Calculated properties

[DFT (PBEsol)] substitutional Al on Mo sites at the MoSi2(110)/TaN(0001) interface (tetragonal MoSi2, N-terminated WC-type TaN), 1 solute per 0.71 nm², 4:9 surface unit cell match, twist angle 0.1°, TaN strain 2.8% and 2.5% (remark: the same calculation in r2SCAN missed its lab check; an idealized interface, with no sites tried inside the TaN; a lower, rearranged form isn't counted; the fracture surfaces are metastable): change in Griffith work of interfacial separation per solute atom (Rice-Wang, negative if embrittling), solute on the TaN fracture surface = -1.88 eV
[PBEsol on HSE06 geometries] SiO2 on Si(110), Si dangling bond (backed by two O and one Si) with added O (charge -1; 1.8 Å into the amorphous SiO2 from the interface; nearest its centre are O at 0.8 Å, Si at 0.8 Å and O at 2.0 Å) in a stack (remark: atoms' shifts narrowly missed their lab check; one small model of the interface): initial-state Si 2p binding energy shift due to the defect, for a single atom 3.7 Å from the defect centre = -0.08 eV, initial-state O 1s binding energy shift due to the defect, for a single atom 4.0 Å from the defect centre = -0.06 eV, initial-state O 1s binding energy shift due to the defect, for a single atom 4.2 Å from the defect centre = -0.17 eV, initial-state Si 2p binding energy shift due to the defect, for a single atom 4.5 Å from the defect centre = -0.61 eV
[r²SCAN on HSE06 geometries] gallium(III) phosphide, complex of a substitutional Te impurity at the P site and a Ga monovacancy, charge +1, spin 3/2, about C3v symmetry, nucleus: Te with 3 Ga at 2.68 Å, part of the defect, 3.52 Å from the atom with the most spin (remark: the ground state is unsure; the isotropic part lacks core polarization; in a test radical the isotropic part was over 25% off the all-electron value): isotropic ¹²⁵Te hyperfine coupling a = -634 MHz, anisotropic ¹²⁵Te hyperfine constant b (A∥ = a + 2b) = -50.1 MHz
[r²SCAN on r²SCAN+rVV10 geometries] non-crystalline silicon oxycarbide containing 9 atom % C but no H (simulation cell Si42C10O64), reaction Si-O + HBr → Si-Br + H-O of one molecule with one Si-O bond, single typical site: bond length 1.67 Å, Si under attack with 3 O and 1 C neighbors, departing O with 2 Si neighbors and a bond angle of 131° (remark: not checked against measurements; the glass is a bond-switching model): energy of the pre-reaction complex relative to the gas-phase molecule and the bare glass = -0.25 eV
[r²SCAN+rVV10] amorphous SiO2 with a surface OH density of 4.1 nm⁻², band of the O-H stretch of hydrogen-bonded OH bonded to Si (one mode per cell) at the reacting site after the step O-H* + O-HfI3* → (O)2HfI2* + HI (earlier: HfI4 binds at O-H and loses I as HI), cell covering 1.5 square nanometres (remark: not checked against measurements; one small patch, and a learned potential made the glass; the product may have lower forms): per-cell infrared absorption intensity for light polarized normal to the surface = 1.3 km/mol
[rev-vdW-DF2//r²SCAN+rVV10] Ge(111):H, one H on each top Ge atom, after substituting Br for 4.8 H per nm², removal of one surface atom as GeBr4(g), simulation cell with a 1.25 nm² cross-section parallel to the surface (remark: not checked against measurements; an upper bound): ΔE_rem (minimum over sites found, any ligands supplied by the surface) = 4.62 eV
[r2SCAN meta-GGA] hexagonal lanthana, complex of a substitutional Hf impurity at the La site and a La monovacancy, defect charge -2, O site with CN = 4, host d(O–La) = 2.37–2.45 Å: Bader charge on a single O atom at 1.2 Å from the defect centre = -1.35 e, Bader charge on a single O atom at 2.2 Å from the defect centre = -1.38 e, Bader charge on a single La atom at 2.3 Å from the defect centre = 2.07 e, Bader charge on a single O atom at 2.3 Å from the defect centre = -1.35 e, Bader charge on a single O atom at 2.9 Å from the defect centre = -1.38 e, Bader charge on a single O atom at 3.1 Å from the defect centre = -1.39 e
[rev-vdW-DF2] reaction Ir(MeCp)* + O* → Ir* + cyclo[C(CH3)CH(O)CHCHCH]* on Ir(100) (remark: this method puts whole depositions too far uphill): reaction energy with each species adsorbed separately = 0.69 eV